Simulation summary

1. tetragonal NiRh2O4: PBEsol lattice constant a 5.969 Å, lattice constant c 8.384 Å
2. rhombohedral SmTlS2 [R-3m, No. 166], neutral thallium antisite on the samarium site (Tl_Sm), supercell size: 28 atoms: PBEsol density of states within about 0.4 eV of the Fermi level 1.557 states/eV per atom, spin polarisation near the Fermi level 91.57 %, net spin moment of the cell 30.24 μB, largest spin moment on one atom 5.257 μB
3. monoclinic Mg2Sn2GeO8 [C2/m, No. 12]: HSE06 lattice constant a 11.68 Å, lattice constant b 3.092 Å, lattice constant c 9.832 Å, density 5.314 g/cm³, mean distance to the nearest neighbour 1.950 Å, β of the conventional cell 121.1 °
4. RuI3 [R-3], sheet, 3 layers: r2SCAN+rVV10 work function 5.55 eV